According to hybrid DFT (HSE06), rhombohedral KPd₂O₃ in R-3m (remark: or more) has a maximum effective mass of holes over all directions with the HSE06 hybrid functional of 50 m₀.